Computed values

amorphous InGaZnO_x (In/Ga/Zn molar ratio 2/1/1), O atom (bonded to 3 In; to 3 In and 1 Ga without the defect; 1.45 Å from the defect) at interstitial H (charge -1; as a hydroxyl; nearest metals Ga at 2.4 Å, In at 2.7 Å, In at 2.7 Å, In at 2.8 Å and In at 2.8 Å) by DFT-r2SCAN (remark: such values missed their lab check; a learned potential made the glass; metals trap two of the electrons, and in HSE06 such forms are almost never as stable as charge +1) -> quadrupole coupling C_Q of ¹⁷O 3.47 MHz, field-gradient asymmetry η 0.55
CH3CHO adsorbed on the Ni/Si-terminated NiSi(111) surface by r2SCAN+rVV10//rev-vdW-DF2 (remark: the same calculation in rev-vdW-DF2 missed its lab check on binding energies) -> harmonic free energy of adsorption at 10 Pa (200 °C) -0.89 eV, harmonic free energy of adsorption at 10 Pa (300 °C) -0.61 eV, harmonic free energy of adsorption at 10 Pa (400 °C) -0.33 eV
gaseous V(C5H5)2, from the crystal with space group P21/c, 2 formula units per primitive cell by rev-vdW-DF2 -> dipole moment 0.00 D, lowest harmonic wavenumber 10 cm-1, mean V-C bond length 2.263 Å
O interstitial in amorphous In-Zn-O (In:Zn = 1:3), at a site where it rests at charge 0 as a peroxide ion, with O bonded to Zn at 1.98 Å, In at 2.18 Å, and O bonded to Zn at 1.94 Å, Zn at 2.08 Å, In at 2.27 Å, Fermi level at the conduction band minimum, against ½O2 by DD-PBE0 (remark: a learned potential made the glass; not checked against measurements, and a related check on crystals missed; a single hole may be bound too weakly; one site in one model) -> formation energy (charge -1) 0.29 eV
electron-attachment-induced cleavage of vapor-phase TaO(OH) into neutral Ta(OH) and the atomic oxygen anion by CCSD(T)//ωB97X-D3(BJ) (remark: not checked against measurements; spin-contaminated) -> thermochemical threshold energy at 0 K 6.78 eV
hydroxylated MgO(111), with 13.1 bridging OH per nm², surface O atom (bonded to H and 3 Mg, and to Al of the adsorbate; donating an H bond to O; 0.3 Å above the adsorbate-free surface's top heavy atom) beside intact adsorbed AlMe3, coverage 1.09 per nm² by r2SCAN ΔSCF on r2SCAN+rVV10 geometries (remark: its lab check passed, but had no case like this) -> core-level O 1s binding energy (from the vacuum level of the adsorbate-free surface, calibrated to one measured line) 534.81 eV, core-level O 1s binding-energy shift (relative to the substrate's own line) 2.58 eV, initial-state part of the O 1s shift (relative to the substrate's own line) 2.17 eV, final-state (screening) part of the O 1s shift (relative to the substrate's own line) 0.41 eV
gas-phase reaction cyclo[CH(SiI3)CHCHCHCH] → cyclo[CHCHCHCHCHI] + SiI2 by CCSD(T)//PBE0-D3(BJ) (remark: the same calculation in ωB97M-V missed its lab check on main-group barriers; the saddle lies below the separated products) -> activation enthalpy at 298 K (one step) 261.1 kJ/mol
wurtzite Al0.67Sc0.33N doped with Ti (6.25% of cation sites), charge-compensated by cation vacancies (2.08% of cation sites), relaxed lattice parameters and positions (zero stress), one Al28Sc16Ti3N48 SQS, no configurational averaging by r2SCAN+rVV10 (remark: not checked against measurements) -> lattice constant a 3.316 Å, lattice constant c 4.831 Å
free pair of neutral oxygen and antimony atoms, head-on approach along the lowest potential curve found, at the stated c.m. energy by scalar-relativistic LDA (remark: not checked against measurements) -> distance of closest approach (at 1 eV) 1.406 Å, distance of closest approach (at 3 eV) 1.368 Å, distance of closest approach (at 10 eV) 1.277 Å, distance of closest approach (at 30 eV) 1.134 Å, distance of closest approach (at 100 eV) 0.910 Å, distance of closest approach (at 300 eV) 0.681 Å
free-standing (101)-oriented anatase TiO2 film (I41/amd, 5 cation layers thick), clean surface by r2SCAN+rVV10 (remark: this method missed its lab check) -> change from the bulk in the spacing between cation layers 1 and 2 (counted from the surface, mean of both faces) 0.2 %, change from the bulk in the spacing between cation layers 2 and 3 (counted from the surface, mean of both faces) -0.4 %
amorphous InGaZnO_x (In/Ga/Zn molar ratio 4/1/1), hydroxyl's O at interstitial H (charge -1; with two electrons trapped on metals) by HSE06 on r2SCAN geometries (remark: such values missed their lab check; a learned potential made the glass; some sites may ionize in a larger cell; some sites aren't minima in HSE06; some sites include a lasting rearrangement of the glass; most sites are probably less stable than at charge +1) -> size of the quadrupole coupling C_Q of ¹⁷O (mean over 16 sites) 5.44 MHz, size of the quadrupole coupling C_Q of ¹⁷O (lowest of 16 sites) 2.78 MHz, size of the quadrupole coupling C_Q of ¹⁷O (highest of 16 sites) 7.40 MHz, scatter (1σ) of the size of the quadrupole coupling C_Q of ¹⁷O (over 16 sites) 1.24 MHz, size of the quadrupole coupling C_Q of ¹⁷O (mean over the 3 sites where it's bonded to 2 In) 5.48 MHz, size of the quadrupole coupling C_Q of ¹⁷O (mean over the 3 sites where it's bonded to 2 In and 1 Zn) 4.09 MHz
amorphous Ga-Zn oxide (Ga:Zn = 1:2), metal atom (of those within 4 Å) whose 1s level changes most at interstitial H (charge +1) by HSE06 ΔSCF on r2SCAN geometries (remark: not checked against measurements; a learned potential made the glass; without the cell's charged background, about 0.2 eV higher per unit of positive charge; most sites include a lasting rearrangement of the glass) -> core-level Ga 2p binding-energy shift (relative to its element's mean in the defect-free film, mean over 5 sites where that is Ga) 0.14 eV, core-level Ga 2p binding-energy shift (relative to its element's mean in the defect-free film, lowest of 5 sites where that is Ga) -0.14 eV, core-level Ga 2p binding-energy shift (relative to its element's mean in the defect-free film, highest of 5 sites where that is Ga) 0.47 eV
methylated a-SiO2 (SiOCH model) with 2.8 Si-CH3 and 1.4 OH per nm², reaction O-H* + Hf(NMe2)4 → O-Hf(NMe2)3* + HNMe2 (Hf(NMe2)4 = tetrakis(dimethylamido)hafnium) at a full inhibitor layer of (dimethylamino)trimethylsilane (bound by SiMe3(NMe2) + H* → SiC3H9* + C2H7N; 0.7 per nm²), 1.45 nm² periodic slab, gas held at 10 Pa by transition-state theory on r2SCAN+rVV10 (remark: not checked against measurements; one patch of a glass that a learned potential made; the slab may have a lower form; with estimated vibrations) -> Arrhenius activation energy of desorption of the gaseous product (250 °C) 0.53 eV, log10 of the prefactor of desorption of the gaseous product in s⁻¹ (250 °C) 17.7, log10 of the rate constant of desorption of the gaseous product in s⁻¹ (250 °C) 12.6
gas-phase reaction PCl → P + Cl by ωB97M-V//PBE0-D3(BJ) (remark: unsure, as CCSD(T) disagrees) -> bond dissociation enthalpy at 298 K 335.5 kJ/mol, Gibbs energy of reaction at 298 K and 1 bar 308 kJ/mol, Gibbs energy of reaction at 500 K and 1 bar 289 kJ/mol, Gibbs energy of reaction at 700 K and 1 bar 270 kJ/mol
(110) SrO/BaO superlattice in the rock-salt structure, 1/1 cation-plane stacking, stress-free, P4mm, pseudocubic a ≤ b by DFT (LDA) (remark: not checked against measurements; functionals disagree on how polar it is; the cell is polar, so this may be a frozen ferroelectric's response) -> ionic polarization from formal charges 12.6 μC/cm²
F-terminated Si(111) (one F per surface Si atom), etch step (*Si)3SiF + MeOH(g) → (*Si)3Si(OCH3) + HF(g) (MeOH replacing F), computational cell spanning 1.15 nm² in the surface plane by transition-state theory on HSE06-D3(BJ)//r2SCAN+rVV10 (remark: r2SCAN+rVV10 missed its lab check on barriers) -> log10 of the rate of crossing the barrier in s⁻¹ (from the gas at 1 Torr, per free site, 25 °C) -9.5, log10 of the rate of crossing the barrier in s⁻¹ (from the gas at 1 Torr, per free site, 250 °C) -5.0, log10 of the rate of crossing the barrier in s⁻¹ (from the gas at 1 Torr, per free site, 600 °C) -2.4, log10 of the rate constant of crossing the barrier in s⁻¹ (from the adsorbed state, 25 °C) -1.3, log10 of the rate constant of crossing the barrier in s⁻¹ (from the adsorbed state, 250 °C) 4.6
a single Rh adatom at a close-packed step of Ir(100) by transition-state theory on r2SCAN+rVV10 (remark: this method missed its lab check on barriers) -> rate per path of descending the step by a hop (25 °C) 4.5e-12 s⁻¹, rate per path of descending the step by a hop (100 °C) 2.8e-07 s⁻¹, rate per path of descending the step by a hop (250 °C) 0.082 s⁻¹, rate per path of descending the step by a hop (400 °C) 87 s⁻¹
surface reaction CH2CCH(ads) + O(ads) → CH2CC(ads) + OH(ads) on Cu(111) by r2SCAN+rVV10//rev-vdW-DF2 (remark: not checked against measurements) -> reaction energy (each species adsorbed separately) -0.25 eV
the gas-phase reaction SiH3I → SiHI + H2 by CCSD(T)//PBE0-D3(BJ) (remark: the same calculation in ωB97M-V missed its lab check on main-group barriers) -> activation enthalpy at 298 K (one step) 249.0 kJ/mol
Ge vacancy close to the interface of a Si0.75Ge0.25 epilayer pseudomorphically strained to Si(001), 3.4 Å from interface 1 on the Si0.75Ge0.25 side, at a site with 2 Ge and 2 Si nearest neighbours by TASK (remark: one site in one model; shallow levels aren't counted; includes a wider rearrangement of the stack) -> stable charge with the Fermi level at the VBM of Si0.75Ge0.25 0.00 e, stable charge with the Fermi level at the CBM of Si0.75Ge0.25 -2 e
wurtzite AlN, defect pair of the aluminum vacancy and a silicon dopant on an aluminum site (V_Al–Si_Al), at the global minimum of its migration energy profile by DFT-HSE06 (remark: a rival form or path lies close; not checked against measurements) -> lowest principal value of the elastic dipole (positive if it expands the crystal) (charge -2, Fermi level at the valence band top) -11.4 eV, middle principal value of the elastic dipole (positive if it expands the crystal) (charge -2, Fermi level at the valence band top) 11.2 eV, highest principal value of the elastic dipole (positive if it expands the crystal) (charge -2, Fermi level at the valence band top) 11.3 eV
InGaZnO4 (amorphous, low density, 5.53 g/cm³), Zn atom (bonded to 3 O; to 4 O without the defect; 1.99 Å from the defect) at an O vacancy (charge 0; the missing O was bonded to 1 In, 1 Ga and 2 Zn; nearest metals In at 1.9 Å, Zn at 2.0 Å, Zn at 2.2 Å, Ga at 2.3 Å and Zn at 3.6 Å) by LAK on r2SCAN geometries (remark: such values missed their lab check; a learned potential made the glass) -> quadrupole coupling C_Q of ⁶⁷Zn 28.0 MHz
substitutional F at a top-layer Si site of Co/Si-terminated CoSi2(110), F moves off-site on relaxation by rev-vdW-DF2 (remark: this method missed its lab check on pure metals) -> substitution energy (F taken from gaseous HF minus ½ H2, Si returned to solid Si) 0.20 eV, segregation energy (from the like site 3.8 Å deep, negative if this site is favored) -2.62 eV
h-BN [#194], tungsten dopant on a boron site (W_B), atoms exchanged with reservoirs of the pure elements by r2SCAN+rVV10 with HSE06 band edges (remark: not converged with the cell's size; not checked against measurements) -> formation energy with Fermi level in mid gap 7.62 eV, most stable charge with Fermi level in mid gap 1 e
hydrogen-covered Si0.75Ge0.25 (001) surface with 2×1 periodicity, apart from the reaction site, with in-plane lattice constrained to silicon (ε = −1.0%), reaction Ge2H6(g) → GeH3* + GeH3* (dissociative adsorption) at the two atoms of one dimer (bare Ge and bare Ge), cell cross-section 2.36 nm² parallel to the surface by HSE06-D3(BJ)//r2SCAN+rVV10 with a ωB97M-V cluster correction (remark: r2SCAN+rVV10 missed its lab check on barriers; one random arrangement of the alloy; other bonds change too; the product isn't quite the equation's) -> reverse barrier 1.34 eV
CH3NCH(ads) → CH3N(ads) + CH(ads) on C49-TiSi2(021) (Si termination, a < c < b) by rev-vdW-DF2 -> C-N distance in the transition state (breaking bond) 2.02 Å, magnitude of the transition state's imaginary frequency (rigid slab) 346 cm-1, net Bader charge on the adsorbate in the transition state -2.01 e, zero-point correction to the forward barrier -0.09 eV
MoOCl3 adsorbed on Si-terminated Mo5Si3(110) by RPBE//rev-vdW-DF2 (remark: the same calculation in rev-vdW-DF2 missed its lab check on binding energies; a bond is so stretched that an adsorbate may be little more than its pieces) -> harmonic free energy of adsorption at 10 Pa (200 °C) -0.05 eV, harmonic free energy of adsorption at 10 Pa (300 °C) 0.26 eV, harmonic free energy of adsorption at 10 Pa (400 °C) 0.58 eV
amorphous Ga-Zn mixed oxide with a molar Ga-to-Zn ratio of 5:1, O atom (neighbours Ga at 1.84 Å (which has 4 O), Ga at 1.86 Å (4 O), Zn at 2.00 Å (4 O); H at 2.29 Å; 2.3 Å from the defect) at interstitial H (charge 0; as H on metal; nearest metals Zn at 1.9 Å, Ga at 2.2 Å, Ga at 2.8 Å, Ga at 2.9 Å and Ga at 3.0 Å) by DFT-r2SCAN (remark: a learned potential made the glass; this form is never the stable one in HSE06) -> net s spin on the atom (in its PAW sphere) 0.007 electrons, net p spin on the atom (in its PAW sphere) 0.075 electrons
non-polar orthorhombic (Pbcn) Hf0.5Zr0.5O2 with Lu on 12.5% of the cation sites and Ta on 12.5% of the cation sites, stress-free, one quasi-random Hf12Zr12Lu4Ta4O64 cell by DFT-r2SCAN (remark: not checked against measurements) -> shortest edge of the pseudocubic cell 4.941 Å, middle edge of the pseudocubic cell 5.237 Å, longest edge of the pseudocubic cell 5.748 Å
intermediate in the aqueous cleavage of the Si-C bond of Si(OSiH3)2(OH)-CH3 (a cluster model of a low-k organosilicate) by F⁻, 3 further explicit waters, etchant at 1 mol/L, associative path; at this point: adduct by B3LYP-D4/C-PCM -> Si-C distance (bond to the leaving group) 1.873 Å, Si-F distance (new bond) 1.788 Å, angle between the new bond and the bond to the leaving group 93 degrees
Al [#225], interstitial He at the 1/2⟨110⟩ 60° dislocation, 1/2⟨110⟩(111) slip system, dislocation line along ⟨110⟩, one defect every 8.5 Å along the dislocation by DFT-PBEsol -> distance from He to its nearest atom (in the bulk) 2.21 Å, Löwdin charge of He (in the bulk) 0.14 e
solid Co(C8H12)(C9H7) (C8H12 has SMILES CC1=C(C)C(C)=C1C, C9H7 has SMILES c1cc[c-]2cccc2c1), crystal of discrete molecules, P21, 2 f.u. per primitive cell by PBE0-D4//rev-vdW-DF2 (remark: the same calculation in rev-vdW-DF2 missed its lab check on differences between like compounds; melting and decomposition are ignored; this method overstates metal-organics' vapor pressures, on average over tenfold; a very soft mode may overstate the entropy and pressure) -> log10 of the vapor pressure in Pa (25 °C) 1.1, log10 of the vapor pressure in Pa (75 °C) 3.3, log10 of the vapor pressure in Pa (125 °C) 5.0, sublimation temperature at a vapor pressure of 1 Torr 319 K